crystal, symmetry, case, theory, remark, result
V₂Ti₂O₇, C2/m, "(010) face, d_slab = 12.8 Å", r2SCAN meta-GGA, -, magnetic moment per atom 0.36 μB/atom
CoNi2Cu2, P-3m1, "(10-10) surface, 8.6 Å film", r2SCAN+rVV10, doubtful: it includes the strain energy of another functional's geometry, specific surface energy 2.62 J/m^2
Co₂Al₃, I4/mmm, "(001) face, d_slab = 14.1 Å", HISS, -, workfunction 3.85 eV
Al2GeTe, I-42d, -, DFT (PBEsol), -, theoretical bandgap energy 0.98 eV